Rh5Cu2GaB2 in P4/mbm; r²SCAN; electrons per atom (filled shells, Rh 4d) 8.3; band centre from the Fermi level (filled shells, Rh 4d) -2.74 eV; electrons per atom (filled shells, Cu 3d) 9.7; band centre from the Fermi level (filled shells, Cu 3d) -2.01 eV; electrons per atom (filled shells, Ga 4s) 1.1; band centre from the Fermi level (filled shells, Ga 4s) -7.37 eV
MgCo2Mn4O12 in C2; r2SCAN+U+rVV10; hole mass (along a) 3.1 m_e; hole mass (along b) 3.2 m_e
Ti3TaZn2 in Pmmm; r²SCAN; electrons per atom (filled shells, Ti 3d) 3.1; band centre from the Fermi level (filled shells, Ti 3d) -1.32 eV; electrons per atom (filled shells, Ta 5d) 4.2; band centre from the Fermi level (filled shells, Ta 5d) -1.59 eV; electrons per atom (filled shells, Zn 3d) 9.9; band centre from the Fermi level (filled shells, Zn 3d) -7.19 eV
AmMg3P3 in P63/mmc; r²SCAN; nearest neighbours (Mg–P) 2.43 Å; nearest neighbours (Am–P) 2.92 Å